{"formula": "bare (10-10) face of ruthenium", "case": "reaction [C5H14NSi]* + Ru(EtCp)2 → EtCp* + [C5H14NSi]Ru(EtCp)* (Ru(EtCp)2 = bis(ethylcyclopentadienyl)ruthenium) at a full inhibitor layer of (dimethylamino)trimethylsilane (bound by SiMe3(NMe2) → SiC5H14N* + ½ H2; 2.2 per nm²), in-plane cell area 0.92 nm²", "xc": "rev-vdW-DF2//r2SCAN+rVV10", "remark": "not checked against measurements; from a constrained structure, not a true saddle; its electronic state is in doubt; r2SCAN+rVV10's magnetism here may be an artefact", "transition-state energy relative to the separated reactants [eV]": 3.87, "activation barrier from the adsorbed state [eV]": 4.84}
{"formula": "bare W(110)", "case": "reaction AlMe2(OiPr) → AlC4H10O* + CH3* (AlMe2(OiPr) = isopropoxodimethylaluminium) at a full inhibitor layer of butanethiol (bound by BuSH → C4H9S* + ½ H2; 6.1 per nm²), less one molecule per cell,, 1.48 nm² cell, gas at 10 Pa", "xc": "transition-state theory on rev-vdW-DF2//r2SCAN+rVV10", "remark": "not checked against measurements; from a constrained structure, not a true saddle; the inhibitors move aside, over an unknown barrier; the product can fall back, so it assumes a further step that takes 1 s; the reference layer relaxed to a lower form; the top may be a constrained point on the way into the layer; with estimated vibrations", "log10 of net reaction events per site per second at 150 °C, disregarding competing reactions": -12.8, "log10 of net reaction events per site per second at 250 °C, disregarding competing reactions": -13.3, "log10 of net reaction events per site per second at 350 °C, disregarding competing reactions": -13.6}